La$_{4}$GeBi$_{2}$ in I$\bar{4}$2d, tetragonal by r²SCAN+rVV10 (remark: metallic, and in good metals electrons carry most of the heat) => bulk-to-shear modulus ratio 1.77, longitudinal wave velocity 3.40 km s⁻¹, speed of sound (transverse waves) 1.93 km s⁻¹, average sound velocity 2.14 km s⁻¹, Debye temperature 200 K, glass limit of κ$_{lat}$ 0.40 W/m·K
Cs$_{3}$AgO$_{2}$ (cesium silver oxide) in Pnnm, orthorhombic by r²SCAN+rVV10 => atomic volume 28.0 Å³/atom
C$_{24}$H$_{22}$Cl$_{2}$CoN$_{6}$O$_{2}$ in P$\bar{1}$, triclinic by r²SCAN+rVV10 => E$_{hull}$ 202 meV atom⁻¹, cohesive energy 5.04 eV atom⁻¹, D$_{calc}$ 1.61 g/cm^3
Ga$_{2}$GeBr$_{6}$Cl$_{2}$ in P$\bar{3}$, trigonal by r²SCAN+rVV10 => atomic volume 32.3 Å³/atom
Pd$_{8}$Al$_{2}$Te (palladium aluminum telluride) in C2/m, monoclinic by DFT-r2SCAN => ε$_{1}$ at 633 nm -3.8, imaginary part of the dielectric function at 633 nm 18
Sn$_{2}$La$_{6}$NF in Fm$\bar{3}$m, cubic by r²SCAN+rVV10 => bulk modulus B 69 GPa
La2MnRh2 in Immm by DFT-r2SCAN => largest on-site spin moment (sphere-integrated) 3.90 Bohr magnetons
Ir-Zn-Al compound Ir$_{4}$ZnAl$_{3}$ in Pmmm, orthorhombic by DFT-r2SCAN => worst-axis resistivity scaling figure of merit ρ$_{0}$ × λ 19.7 ×10⁻¹⁶ Ω m²
Ga$_{3}$Ir$_{2}$NiZr$_{2}$Hf in Amm2, orthorhombic by DFT-r2SCAN => volume-normalized absorption cross section of a small nanosphere in water (400–700 nm) 10 μm²/μm³, volume-normalized absorption cross section of a small nanosphere in water (700–1350 nm) 3.4 μm²/μm³
K$_{2}$SnTe$_{3}$ (potassium tin telluride) in Cmce, orthorhombic by r²SCAN+rVV10 => E$_{hull}$ 0.0 meV atom⁻¹, cohesive energy 2.98 eV atom⁻¹, D$_{calc}$ 4.49 g/cm^3, E$_{form}$ (SOC) -0.835 eV atom⁻¹
Mn-Fe-Ir compound MnFe$_{2}$Ir in P4/mmm, tetragonal, Mössbauer signal from 193Ir nuclei by DFT-r2SCAN => Ir IS vs. Ir metal 0.99 mm/s
La-Ni-In compound La$_{3}$Ni$_{4}$In$_{7}$ in C2/m, monoclinic by DFT-r2SCAN => hyperbolic bandwidth 0.00 eV, avg. Im ε$_{inter}$ for λ from 800 to 2500 nm 48
Zr$_{6}$Ba$_{2}$BCl$_{17}$ in I4/m, tetragonal by r²SCAN+rVV10 => bulk-to-shear modulus ratio 1.45, longitudinal wave velocity 3.63 km s⁻¹, speed of sound (transverse waves) 2.17 km s⁻¹, average sound velocity 2.40 km s⁻¹, Debye temperature 246 K, glass limit of κ$_{lat}$ 0.52 W/m·K
Fe-Co-Rh-Pt compound FeCoRhPt in I$\bar{4}$m2, tetragonal by DFT-r2SCAN => color coordinate L* 83, CIELAB a* -1, CIELAB b* -1, CIELAB chroma C* 1
Cu-Al compound Cu$_{3}$Al in I4/mmm, tetragonal by DFT-r2SCAN => closest Cu–Al contact distance 2.56 Å, shortest Cu–Cu bond length 2.56 Å
V4CP2N in P-3m1 by DFT-r2SCAN => imaginary part of the dielectric constant due to interband transitions at 3 eV 16, imaginary part of the dielectric constant due to interband transitions at 5 eV 11
V-Pd-Sn compound VPd$_{6}$Sn in P4/mmm, tetragonal by DFT-r2SCAN => net spin moment 0.00 μ_B/atom
AgHg2I in R3m by r²SCAN+rVV10 => per-atom electron population of the occupied Ag(4d) states 9.9, band center ε_4d − E$_{VBM}$ of occupied Ag states -4.78 eV, per-atom electron population of the occupied Hg(5d) states 10, band center ε_5d − E$_{VBM}$ of occupied Hg states -7.23 eV, per-atom electron population of the occupied I(5p) states 5.5, band center ε_5p − E$_{VBM}$ of occupied I states -3.78 eV
C4H12Cl4S2Zr in Cc by r²SCAN+rVV10 shifted to the HSE06 gap => refractive index for 589 nm light polarised at an angle of 53° to the a-axis 1.75, n$_{b}$(589 nm) 1.78, refractive index at 589 nm at 36° to the c axis 1.82
rhombohedral barium tin fluoride (BaSnF6) in R-3m by DFT-r2SCAN => atomic volume 15.1 Å³/atom
Ba$_{2}$UO$_{4}$ (barium uranium oxide) in Pbam, orthorhombic by r²SCAN+U => electron effective mass 0.70 m0
Zr-Ni-Zn compound ZrNiZn$_{4}$ in Pmma, orthorhombic by DFT-r2SCAN => bulk modulus B 123 GPa
AgBiC$_{2}$O$_{6}$ in C2/c, monoclinic by r²SCAN shifted to the HSE06 gap => refractive index in the long-wavelength limit 1.87, optical permittivity ε$_{opt}$ 3.50, refractive index at a wavelength of 589 nm 1.91, birefringence in the long-wavelength limit 0.158, optical anisotropy Δn (589 nm) 0.172, Abbe number 35
Mn5Al in Cmmm by DFT-r2SCAN => bulk modulus B 86 GPa